Within BEEF-vdW on rev-vdW-DF2 geometries, an ordered monolayer of the amine C12H27N (R-NH2 → RNH2*, R = dodecyl) on bare tetragonal W₂N(001), of the β-Mo₂N type (3.64 molecules per nm², 2 per cell) (remark: not checked against measurements) is found to have a work function of the surface without the monolayer of 4.18 eV. Within LAK on r2SCAN+rVV10 geometries, oxygen-doped 2H-WSe₂ (P63/mmc) at a doping level of 6.7×10²⁰ atoms/cm³ (2.08% Se-site substitution) (bulk layered crystal, periodic array of neutral dopants, at the undoped r2SCAN+rVV10 lattice, no spin-orbit coupling) (remark: not checked against measurements) is found to have a number of free carriers per dopant atom in the host bands of 0.00. Within rev-vdW-DF2, bond scission in Si₃H₈* giving SiH₃SiH₂* and SiH₃* on the Si-terminated (101̄2) facet of NbSi₂ bearing 13.7 Si adatoms per nm² (1.53 nm² cell) (remark: the layer has a lower arrangement that the search missed) is found to have a Si–Si separation in the transition state of the bond undergoing scission of 2.65 Å, a magnitude of the imaginary frequency at the transition state in the rigid-slab approximation of 268 cm-1, a net Bader charge of the adsorbate at the transition state of 0.04 e and a ZPE correction to the forward barrier of -0.04 eV. An H atom (neighbours Zn at 1.60 Å (which has 4 O), Zn at 1.68 Å (2 O); nearest O at 2.60 and 2.82 Å) at an O vacancy holding one H (charge -1; as H on metal; the missing O was bonded to 2 In and 2 Zn; nearest metals Zn at 1.7 Å, Zn at 1.9 Å, In at 2.4 Å, Zn at 2.5 Å and Ga at 3.2 Å) in amorphous phase of In-Ga-Zn-O with 3:1:1 cation stoichiometry was studied in r²SCAN (remark: such values missed their lab check, which had only other elements; a learned potential made the glass; it may ionize in a larger cell; metals trap two of the electrons, and in HSE06 such forms are almost never as stable as charge +1; includes a lasting rearrangement of the glass), where its ²H C_Q equals 0.100 MHz and its electric-field-gradient (EFG) asymmetry η equals 0.06. The reaction H* + H* → H2(g) (recombinative desorption) at two bonded surface atoms (Ga-H and As-H) on otherwise clean GaAs(110), strained by −1.5% in its plane (1.31 nm² cell) was studied in ωB97M-V//r2SCAN+rVV10 (remark: not checked against measurements), where its reaction energy ΔEr to the isolated products equals 0.21 eV, its ΔEr to the adsorbed product state, prior to desorption equals 0.10 eV and its desorption energy of the gas-phase product equals 0.11 eV. a free-standing (111) film of 5 cation layers cut from non-polar orthorhombic (Pbcn) Hf0.5Zr0.5O2 (indexed on a 4.9 × 5.7 × 5.2 Å cell, Hf and Zr in alternate planes, with 2 H2O taken up on each face per 48 Å² cell) was studied in LDA on r2SCAN+rVV10 geometries (remark: the same calculation in r2SCAN+rVV10 missed its lab check; the bare film is only metastable; it may have no barrier to the lower form; only metastable), where its reaction energy per H₂O taken up by the bare film (negative if exothermic) equals -2.143 eV. the 2+/1+ couple of [TiCl(OH)(H₂O)₄] in water was studied in PBE0-D3(BJ)/SMD//B3LYP-D4 with 12 explicit outer waters (remark: the method's mean absolute error on like measurements is 0.19 V), where its E°_red (vs. SHE) equals 0.20 V. interstitial O near the interface of amorphous Al2O3 on amorphous InGa3Zn2O8 (5.4 Å into the amorphous Al2O3 from interface 1, bonded to 1 Al + 1 O at charge 0, bonded to 3 Al at charge -2) was studied in r²SCAN (remark: one site in one model; the same calculation in HSE06 missed its lab check), where its Et − Ev (0/-2), a-InGa₃Zn₂O₈ equals 1.01 eV. P substituting for Mo at the coincidence interface of tetragonal MoSi₂(110) with Si-terminated 3C-SiC(111) (substituting on the most open Mo site, one solute atom per 0.71 nm², matched at 4:9 surface cells, rotated by 0.1°, SiC strained by -2% and -2.3%) was studied in r²SCAN (remark: not checked against measurements; an idealized interface, with no sites tried inside the SiC), where its solute segregation energy, referenced to a substitutional site in bulk MoSi₂ (negative values favour segregation) equals -3.48 eV. Within harmonic transition-state theory on RPBE//rev-vdW-DF2, Si₂H₆(ad) → SiH₃SiH₂(ad) + H(ad) on Co/Si-terminated CoSi(100) precovered with 8.5 × 10¹⁴ Cl atoms/cm² (1.17 nm² cell) (remark: the surface itself rearranges; the layer rearranges into a higher form than its reference, and a lower one may exist) is found to have a log10 of the reverse rate constant in s⁻¹ at 300 °C, per site at unit coverages of 13.1. Within LC-ωPBE-D3(BJ)/SMD//B3LYP-D4, Ge–Ge bond breaking in Ge(OH)₃–GeH₃ by hydrolysis under acid (H₃O⁺) in aqueous medium, a molecular model of germanium (3 further explicit waters, etchant at 1 mol/L, associative path) (remark: this method missed its lab check; probably too high, as the hydronium must stay beside the bond; ωB97M-V's barriers for Ge and SiGe are far above those from measured etch rates) is found to have a Δ‡G at 25 °C (greatest increase from the reactants or any preceding local minimum) of 222.9 kJ mol⁻¹ and a log10 of the Eyring rate constant per bond (s⁻¹) at 25 °C and 1 M etchant of -26.3. A C atom (bonded to 2 O and C) of intact adsorbed acetic acid on amorphous HfO₂ surface at a coverage of 6.7 F atoms per nm² (coverage 0.84 per nm²) was studied in HSE06 ΔSCF on r2SCAN+rVV10 geometries (remark: not checked against measurements; one small patch, and a learned potential made the glass; the surface is metastable, as it has a lower form; at best metastable, as a reacted form is lower; a bond of the surface opens; less sure, as electrons probably drifted into a level that the hole pulls down), where its C 1s core-electron binding energy shift (ΔCEBE) relative to C bound to 2 O and C in an isolated AcOH molecule equals 0.29 eV. Within HSE06 (partly with r2SCAN force constants) + T-matrix and Boltzmann transport, interstitial zinc in β-silicon nitride [P6₃/m] (neutral, 1e20 defects/cm³, 300 K, relaxation-time approximation) (remark: the same calculation in r2SCAN missed its lab check; this method makes the pure crystal's conductivity far too high; rough, as an atom is too loosely held to be harmonic) is found to have a phonon frequency at 50% cumulative lattice thermal conductivity of 4.1 THz and a phonon mean free path at 50% cumulative thermal conductivity of 210 nm. The band of the Hf-O stretch of OH bonded to Hf (mixed with the bend of OH bonded to Hf; the 2nd highest in wavenumber of 3 such; one mode per cell) at the reacting site before the step Hf-O-H* + ZnEt2 → Hf-O-ZnEt* + C2H6 (earlier: HfCl4 binds at O-H and loses Cl as HCl, then H2O replaces the grafted group's Cl with OH, releasing HCl (three times)) on SiO₂(101) (α-cristobalite, 4.9 single silanols/nm²) (1.6 nm² cell) was studied in rev-vdW-DF2 (remark: not checked against measurements; less sure, as it couples to atoms that were held), where its infrared intensity I⊥ (per cell, field perpendicular to the surface plane) equals 1.1 km/mol. Within harmonic transition-state theory on r2SCAN+rVV10//rev-vdW-DF2, the reaction NiCl2* + BH2* → NiCl* + BH2Cl* on Ni(111) (remark: the same calculation in rev-vdW-DF2 missed its lab check on barriers; only an estimate, as no saddle converged) is found to have a 200 °C forward rate constant per site at unit coverages, log10(k/s⁻¹) of 7.3, a 300 °C forward rate constant per site at unit coverages, log10(k/s⁻¹) of 8.1, a 400 °C forward rate constant per site at unit coverages, log10(k/s⁻¹) of 8.7 and a log10 of the reverse rate constant in s⁻¹ at 300 °C, per site at unit coverages of 12.4. Within HISS, V_O near the a-La₂O₃/a-SiO₂ interface (3.1 Å into the amorphous La2O3 from interface 1, at a site bonded to 4 La) (remark: one site in one model; a lower structure may be missing; the same calculation in HSE06 missed its lab check) is found to have an Et − Ev (+2/+1), a-La₂O₃ of 4.29 eV.